Calculated properties

compound & space group & theory & remark & result \\
\hline
cubic SrLa₂Se₄ & Fd3̄m, No. 227 & DFT-PBEsol & doubtful & hole effective mass (harmonic mean over directions) 0.986 m_e \\
trigonal Ba₃Mg₂Cu₂P₄ & P3̄m1, No. 164 & TASK & - & hole effective mass (harmonic mean over directions) 0.253 m_e \\
LiSr2AgP2 & P-6m2 & AM05 & - & hole effective mass (harmonic mean over directions) 0.140 m_e \\
Be2Hg2Se3S & Pm & DFT-r2SCAN & - & hole effective mass (harmonic mean over directions) 0.341 m_e; ω_max(Γ) of the simulation cell 546.6 cm^-1 \\